Computed values

crystal; space group; functional; result
Sc8C2N3; C2/m; DFT-PBEsol; "logarithmic average phonon frequency ω_log 30.9 meV; defect-free London length λL 120 nm; coherence length ξ of the defect-free superconductor 40 nm; spread of SC gap Δ(k) over the FS 52 %; electron–phonon coupling constant times mean square phonon energy 764 meV²"
β-GaSe; P63/mmc; phonons at Γ and the response to a field (r2SCAN+rVV10); "AMSET input static dielectric constant ε0 8.9; effective polar phonon frequency in energy units 31 meV"